Task: estimate the optB86b-vdW result for the cubic Sc-Rh-Zn compound Sc2RhZn (110) surface (space group #225) (6.9 Å slab) (remark: doubtful: it includes the strain energy of another functional's geometry).
Answer: surface formation energy 1.5 J m⁻²

Task: estimate the GGA-PBEsol result for the tetragonal Ni-Cu-Al compound NiCu2Al3 (101) surface (space group #123) (11.2 Å slab).
Answer: surface formation energy 1.7 J m⁻²

Q: What does HSEsol give for the monoclinic AsCdSbSn (010) surface (space group #9) (4.5 Å slab) (remark: doubtful: it includes the strain energy of another functional's geometry)?
A: The surface formation energy is 0.5 J m⁻².

Q: What does GGA-PBEsol give for the hexagonal ordered Ba0.5Ca0.5As (11-20) surface (space group #187) (14.2 Å slab)?
A: The surface formation energy is 0.8 J m⁻².

Q: What does HSEsol give for the tetragonal Ta-Ru-Au compound TaRuAu (110) surface (space group #107) (9.3 Å slab) (remark: doubtful: it includes the strain energy of another functional's geometry)?
A: The surface formation energy is 2.4 J m⁻².

Q: What does r²SCAN give for the (110) face of tetragonal TaRu5Si4 (tantalum ruthenium silicide) (space group #123) (8.2 Å slab)?
A: The surface formation energy is 2.1 J m⁻².

Task: estimate the LDA result for the tetragonal Nb-Rh-Au compound NbRhAu (110) surface (space group #107) (7.1 Å slab) (remark: doubtful: it includes the strain energy of another functional's geometry).
Answer: surface formation energy 1.9 J m⁻²

Task: estimate the PET-OMat-S (machine-learned potential) result for the monoclinic AsHRb2Zn (100) surface (space group #11) (13.4 Å slab).
Answer: surface formation energy 0.1 J m⁻²

Task: estimate the r²SCAN result for the (11-20) face of rhombohedral Pb2CdSnSe4 (lead cadmium tin selenide) (space group #160) (6.3 Å slab).
Answer: surface formation energy 0.4 J m⁻²

Q: What does SevenNet-l3i5 (machine-learned potential) give for the (11-20) surface of TiTaCN (space group R3m) (9.2 Å film)?
A: The surface formation energy is 2.5 J m⁻².

Task: estimate the MACE-MPA-0 (machine-learned potential) result for the (001) surface of Sc2CrC2 (space group C2/m) (5.5 Å film).
Answer: surface formation energy 1.7 J m⁻²

Task: estimate the LDA (VWN) result for the α-Co (0001) surface (space group #194) (17.9 Å slab) (remark: doubtful: it includes the strain energy of another functional's geometry).
Answer: surface formation energy 2.8 J m⁻²
When Co (β (HCP), P63/mmc) is measured, the mean surface energy is 2.1 J/m².